Simulation summary

At the PBE level, AlB2Sb3 (Cmc21) (external pressure of 16 GPa) shows an atomic volume of 18.6 A^3/atom. According to MS2, ordered CdS0.25Se0.375Te0.375 (Pm) has a theoretical lowest direct bandgap of 0.409 eV. At the LDA level, Au4NCl (I-4m2) shows a density of states N(E) averaged over approximately EF ± 0.2 eV of 0.235 states/eV per atom. At the GFN1-xTB (tight binding) level, ordered Si0.5Ge0.5 (R-3m) (biaxially strained by +2% in the (10-10) plane) shows a theoretical energy gap of 0.00 eV. As measured, Si0.5Ge0.5 (alloy, amorphous) has an optical gap of 1.45 eV (film, hydrogenated a-Si,Ge:H, about 50 at.% Ge, glow discharge, Tauc plot). At the PBE+D3(BJ) level, ordered GaSe0.25S0.75 (P3m1) (biaxially strained by -0.8% in the (0001) plane) shows a unit-cell edge length a of 3.605 Å, a cell parameter along the c axis of 15.60 Å, a crystallographic density Dx of 4.294 g/cm^3, an avg. NN distance rNN of 2.367 Å, a shortest center-to-vertex distance in the Ga coordination polyhedron of 2.345 Å and a longest Ga–X distance (X = first-shell neighbor) of 2.448 Å. According to LDA, rocksalt LaTe (Fm-3m) has a density of states N(E) averaged over approximately EF ± 0.2 eV of 0.744 states/eV per atom and an average vF of 5.984 10⁵ m/s. According to LDA (VWN), CoMnP (Pnma) has a net magnetic moment μ of 0.93 Bohr magnetons per atom. In the lab, it shows a saturation moment per atom of 1 μB (approximate). According to PET-MAD-S 1.6+D3(BJ) (machine-learned potential), ZrTi3O8 (Cm) (+2% uniaxial strain along [100]) has an atomic volume of 12.1 A^3/atom. According to PET-OMat-S (machine-learned potential), ordered In0.75Ga0.25Sb (P-43m) has a shear modulus (VRH average) of 18.44 GPa, a Hill-averaged Young's modulus of 47.41 GPa, an elastic constant C11 of 52.30 GPa, an elastic constant C12 of 29.00 GPa, an elastic constant C44 of 25.10 GPa and a ν_VRH of 0.285. According to PBE, IrMn3N (P-4m2) (uniaxial strain ∥ [100]: -1.6%) has a density of states N(E) averaged over approximately EF ± 0.4 eV of 0.647 states/eV per atom, a maximum local spin moment of 2.710 μB, an energy difference ΔE with respect to the unstrained lattice of 3.082 meV atom⁻¹ and a uniaxial stress (+ tensile, − compressive) of -5.210 GPa. According to PBE+U, MnFeCsO4 (Cm) has a heat of formation of -1.70 eV per atom. At the PBE+D3(BJ) level, SnTeSeO8 (P3m1) shows a theoretical energy gap of 1.05 eV. According to SevenNet-l3i5 (machine-learned potential), Ba2LaTaO6 (R-3) (+2% biaxial strain in the (0001) plane) has an atomic volume of 17.0 A^3/atom. At the MACE-MPA-0 (machine-learned potential) level, Ni4Pt2FeMn (C2/m) (uniaxial strain ∥ [001]: +0.75%) shows an atomic volume of 12.8 A^3/atom. According to MACE-MPA-0 (machine-learned potential), HfCoB (P-62m) has a shear modulus (VRH average) of 121.8 GPa, a Hill-averaged Young's modulus of 306.3 GPa, an elastic constant C11 of 373.5 GPa, an elastic constant C12 of 126.6 GPa, an elastic constant C13 of 141.2 GPa and an elastic constant C33 of 330.8 GPa. According to PBE, Mo2YRbO6 (P4/mmm) has an atomic volume of 12.6 A^3/atom.